Calculated properties

scandium ruthenium phosphide ScRuP in P-62m, No. 189; r2SCAN; energy of formation -1.3 eV/atom
Ba2Sr2Cu2Fe2O9 in P4/mmm; r2SCAN; energy of formation -2.1 eV/atom
HgCd4Se5 in P3m1; r2SCAN+rVV10; energy of formation -0.6 eV/atom
cesium lithium indium fluoride Cs2LiInF6 in Fm-3m, No. 225; r2SCAN; energy of formation -3.0 eV/atom
MgNiAl2 intermetallic in Fm-3m, No. 225; PBE; energy of formation -0.1 eV/atom
GdMgAu2 intermetallic in I4/mmm, No. 139; r2SCAN+rVV10; energy of formation -0.7 eV/atom
CuSCN in P63mc; PBE; energy of formation 0.2 eV/atom
potassium yttrium cadmium telluride KYCd2Te4 in C2/m, No. 12; HSEsol; energy of formation -1.0 eV/atom
uranium zirconium carbide U4ZrC3 in R-3m, No. 166; PBE; energy of formation -0.3 eV/atom
Cu9O2(PO4)4(OH)2 in P-1, No. 2; r2SCAN; energy of formation -1.5 eV/atom
Ba5(O2)4(OH)2 in P1, No. 1; r2SCAN; energy of formation -2.0 eV/atom
aluminum zirconium telluride AlZr2Te2 in I4/mmm, No. 139; PBE; energy of formation -0.6 eV/atom
Mn3Rh4Sn in I4/mmm; r2SCAN; energy of formation -0.5 eV/atom
thallium mercury hafnium selenide Tl2HgHfSe4 in I-42m, No. 121; r2SCAN+rVV10; energy of formation -0.8 eV/atom
LaNi2H7 in Amm2; PBEsol; energy of formation -0.4 eV/atom
CoNbO4 in C2/m; r2SCAN+U; energy of formation -2.2 eV/atom
LiCoTiNbO6 in R3, No. 146; r2SCAN+U; energy of formation -2.7 eV/atom
Ca7Zr3Sb2O18 in P1, No. 1; r2SCAN; energy of formation -3.1 eV/atom
potassium tetrafluoroaluminate in P4/mbm, No. 127; r2SCAN+rVV10; energy of formation -3.7 eV/atom
Nb2BrCl in P-6, No. 174; r2SCAN+rVV10; energy of formation -0.7 eV/atom
BeB2C2 in Pm; r2SCAN; energy of formation -0.1 eV/atom
sodium calcium silver arsenide NaCa3Ag2As3 in Amm2, No. 38; PBE; energy of formation -0.8 eV/atom
potassium ruthenium oxide K3RuO4 in P-1, No. 2; r2SCAN; energy of formation -1.5 eV/atom
Sc12Co4Ru3 intermetallic in Immm, No. 71; r2SCAN; energy of formation -0.2 eV/atom